Crystal  Space group  Method  Mean atomic volume [Å³/atom]
O1 Se3 Te1  P1  PBEsol  24.0
As1 B1 In3 Sb3  R3m  HSE06  29.0